DFT results

TaTiSi3C5 (space group P3m1, no. 156) was studied in r²SCAN, where its D(E) averaged from about 0.2 eV below to about 0.2 eV above EF equals 0.383 states/eV per atom.
Within LDA, ZrWS2Se2 (space group P3m1, no. 156) is found to have a D(E) averaged from about 0.2 eV below to about 0.2 eV above EF of 0.291 states/eV per atom.
Within HSE12s, RuTa2Ti (space group Immm, no. 71) is found to have a D(E) averaged from about 0.2 eV below to about 0.2 eV above EF of 0.414 states/eV per atom and an average band velocity magnitude at EF of 6.306 10⁵ m/s.
Al2GaAgCa (space group I4mm, no. 107) was studied in WC, where its D(E) averaged from about 0.2 eV below to about 0.2 eV above EF equals 0.355 states/eV per atom.
InPd3Mg4 (space group P4/mmm, no. 123) was studied in SCAN+rVV10, where its D(E) averaged from about 0.2 eV below to about 0.2 eV above EF equals 0.321 states/eV per atom.
Within GGA-PBEsol, Al3ZnSc2 (space group R-3m, no. 166) ((0001) in-plane biaxial strain of +1.5%) is found to have a D(E) averaged from about 0.2 eV below to about 0.2 eV above EF of 0.736 states/eV per atom, a strain energy of 5.105 meV atom⁻¹ and a half-trace of the in-plane stress tensor (compression negative) of 3.012 GPa.
Within OFR2, Hf3TaO (space group Pm-3m) (+3% uniaxial strain along [110]) is found to have a D(E) averaged from about 0.2 eV below to about 0.2 eV above EF of 0.503 states/eV per atom, a strain energy of 9.983 meV atom⁻¹ and a uniaxial tensile stress (negative in compression) of 6.281 GPa.
HfCrAg (space group P4/nmm) was studied in HSE, where its D(E) averaged from about 0.2 eV below to about 0.2 eV above EF equals 0.396 states/eV per atom.
PdIrMg4Ge2 (space group P-6m2, no. 187) was studied in HISS, where its D(E) averaged from about 0.2 eV below to about 0.2 eV above EF equals 0.141 states/eV per atom.
WMoRu2 (space group P4/mmm) was studied in LDA, where its D(E) averaged from about 0.2 eV below to about 0.2 eV above EF equals 0.995 states/eV per atom and its average band velocity magnitude at EF equals 5.362 10⁵ m/s.
ZnTiMg (space group P4/nmm, no. 129) (fixed MgHfZn cell) was studied in SOGGA11, where its D(E) averaged from about 0.2 eV below to about 0.2 eV above EF equals 0.827 states/eV per atom.
Si2Ge3C (space group Imm2, no. 44) (+2.25% [010]/[100] shear strain) was studied in PBEsol+SOC, where its D(E) averaged from about 0.2 eV below to about 0.2 eV above EF equals 0.044 states/eV per atom.